compound  space group  system  functional  energy of formation [eV/atom]  expt.
GaDy2Ge2  Immm  -  r2SCAN meta-GGA  -0.81  -
Re2Hf  Fd-3m  -  DFT (PBE)  -0.34  -
CoUB4  Pbam  spin polarization neglected  r2SCAN meta-GGA  -0.46  -
In6HgPt2Gd  I4/mmm  -  r2SCAN meta-GGA  -0.56  -
Mn2NaAsS  I41md  -  r2SCAN meta-GGA  -0.85  -
TiCaF6  Imma  -  r2SCAN meta-GGA  -3.82  -
GeF3  Fm-3m  -  HSE06 hybrid DFT  -2.35  -
FeHfB3  Cmcm  -  r2SCAN meta-GGA  -0.65  -
Zr3Ni2CuAl3  P-62m  -  r2SCAN meta-GGA  -0.59  -
Si2O3(OH)2·2H2O  Cc  -  r²SCAN+rVV10  -1.83  H6Si2O7 (phase not stated): formation enthalpy -611.2 kcal/mol (298 K)
CaSrSeS  P4/mmm  -  vdW-DF-cx  -2.17  -
FeCuBaSe3  Ama2  -  r2SCAN meta-GGA  -1.03  -
CuRbC2  P42/mmc  -  HSE06 hybrid DFT  0.26  -
Os2Nb  P63/mmc  -  r2SCAN meta-GGA  0.07  -
ReCa3C3  P63/m  -  r2SCAN meta-GGA  0.00  -
Fe2BaSe4  I4/m  -  HSE06 hybrid DFT  -1.04  -